According to PBE, MnTiF6 in R-3 has a volume of 15.8 Å³ per atom.